Computed values

1. Au1 Ca4 Pd3 [Pmm2, orthorhombic]: r2SCAN density of states at the Fermi level with spin-orbit coupling 0.36 per eV per atom
2. Cu1 Ir1 Ni1 Sn1 [F-43m, cubic]: r2SCAN density of states at the Fermi level with spin-orbit coupling 0.56 per eV per atom
3. Na4FePtO6 [C2]: r²SCAN+U density of states at the Fermi level with spin-orbit coupling 0.44 per eV per atom
4. Cu1 Fe1 Pt1 [Imm2, orthorhombic]: r2SCAN density of states at the Fermi level with spin-orbit coupling 0.50 per eV per atom, spin-orbit-corrected cohesive energy E_coh 4.75 eV per atom
5. Te5 Ti1 Tl1 U1 [Pmma, orthorhombic]: r²SCAN+rVV10 density of states at the Fermi level with spin-orbit coupling 0.30 per eV per atom
6. Al3 Au1 Cu2 Zr3 [P-62m, hexagonal]: r2SCAN density of states at the Fermi level with spin-orbit coupling 0.31 per eV per atom
7. Au1 Cu3 Sc4 [Pmmm, orthorhombic]: r2SCAN density of states at the Fermi level with spin-orbit coupling 0.65 per eV per atom
8. Ni1 O8 Tc2 Tl1 [C2/m, monoclinic]: r²SCAN+U density of states at the Fermi level with spin-orbit coupling 0.33 per eV per atom